Computed values

Q: What does r²SCAN give for tetragonal Ag15In4Sb (silver indium antimonide) (P4/mmm, #123)?
A: The EFG Vzz (Sb) is 4.19 ×10²¹ V/m², the EFG asymmetry (Sb) is 0.00, the size of the Sb NMR quadrupolar coupling CQ is 55.0 MHz and the position of the highest-frequency peak in the antimony NQR spectrum is 16.5 MHz.

Task: estimate the r2SCAN+rVV10 result for monoclinic Cs3LaPu2Se6 (cesium lanthanum plutonium selenide) (C2/m, #12).
Answer: EFG Vzz (La) 5.56 ×10²¹ V/m², EFG asymmetry (La) 0.04, size of the La NMR quadrupolar coupling CQ 27.7 MHz and position of the highest-frequency peak in the lanthanum NQR spectrum 5.93 MHz

Q: What does r²SCAN give for Sr3Cu2O7 (I4/mmm)?
A: The EFG Vzz (Cu) is 2.81 ×10²¹ V/m², the EFG asymmetry (Cu) is 0.00, the size of the Cu NMR quadrupolar coupling CQ is 14.9 MHz and the position of the highest-frequency peak in the copper NQR spectrum is 7.47 MHz.

Q: What does r²SCAN give for CuNiCo4Se8 (F-43m)?
A: The EFG Vzz (Cu) is 0.00 ×10²¹ V/m², the EFG Vzz (Ni) is 0.00 ×10²¹ V/m², the EFG Vzz (Co) is -2.41 ×10²¹ V/m², the EFG asymmetry (Co) is 0.00, the size of the Co NMR quadrupolar coupling CQ is 24.5 MHz and the position of the highest-frequency peak in the cobalt NQR spectrum is 5.25 MHz.

Task: estimate the r²SCAN result for γ-Li3PS4.
Answer: EFG Vzz (P) -0.183 ×10²¹ V/m² and EFG asymmetry (P) 0.47

Q: What does r²SCAN give for SrTaO3 (Pnma)?
A: The EFG Vzz (Sr) is 3.53 ×10²¹ V/m², the EFG asymmetry (Sr) is 0.23, the size of the Sr NMR quadrupolar coupling CQ is 26.1 MHz and the position of the highest-frequency peak in the strontium NQR spectrum is 4.32 MHz.

Q: What does r2SCAN+rVV10 give for C10H12CuN4O6S2 (P-1)?
A: The EFG Vzz (Cu) is -8.47 ×10²¹ V/m², the EFG asymmetry (Cu) is 0.04, the size of the Cu NMR quadrupolar coupling CQ is 45.0 MHz and the position of the highest-frequency peak in the copper NQR spectrum is 22.5 MHz.

Task: estimate the r²SCAN result for tetragonal La2Y4Sn3O2 (lanthanum yttrium tin oxide) (I4/mmm, #139).
Answer: EFG Vzz (La) -2.99 ×10²¹ V/m², EFG asymmetry (La) 0.00, size of the La NMR quadrupolar coupling CQ 14.9 MHz, position of the highest-frequency peak in the lanthanum NQR spectrum 3.20 MHz, EFG Vzz (Y) -4.61 ×10²¹ V/m² and EFG asymmetry (Y) 0.07

Task: estimate the r2SCAN+rVV10 result for orthorhombic Fr2FeS2 (francium iron sulfide) (Ibam, #72).
Answer: EFG Vzz (Fr) -12.5 ×10²¹ V/m², EFG asymmetry (Fr) 0.41, EFG Vzz (Fe) -1.59 ×10²¹ V/m², EFG asymmetry (Fe) 0.03, EFG Vzz (S) -2.18 ×10²¹ V/m² and EFG asymmetry (S) 0.60

Task: estimate the r2SCAN+rVV10 result for monoclinic In2Sn3F8 (indium tin fluoride) (C2/c, #15).
Answer: EFG Vzz (In) -8.58 ×10²¹ V/m², EFG asymmetry (In) 0.18, size of the In NMR quadrupolar coupling CQ 160 MHz and position of the highest-frequency peak in the indium NQR spectrum 26.6 MHz

Q: What does r2SCAN+rVV10 give for triclinic C13H10Cl2N2O (P-1, #2)?
A: The EFG Vzz (O) is -16.3 ×10²¹ V/m², the EFG asymmetry (O) is 0.06, the size of the O NMR quadrupolar coupling CQ is 10.1 MHz and the position of the highest-frequency peak in the oxygen NQR spectrum is 3.02 MHz.

Q: What does r²SCAN give for CrAsS (P213)?
A: The EFG Vzz (Cr) is -0.23 ×10²¹ V/m², the EFG asymmetry (Cr) is 0.00, the size of the Cr NMR quadrupolar coupling CQ is 0.837 MHz, the position of the highest-frequency peak in the chromium NQR spectrum is 0.419 MHz, the EFG Vzz (As) is 36.7 ×10²¹ V/m² and the EFG asymmetry (As) is 0.00.